bilayer of α-In2Se3-type Ga2Se3 (fourfold side down) midway between AbBcA BaAcB and AbBcA CbBaC stacking, stacking sequence read from the bottom up, capital letters denote anions
functional: DFT-LDA
remark: not checked against measurements; rough, as the gap is nearly or fully closed
energy relative to AbBcA BaAcB stacking: 17.33 meV per unit cell
interlayer spacing between the facing atomic planes: 3.182 Å
electrostatic potential step (vacuum above minus below): -2142.4 mV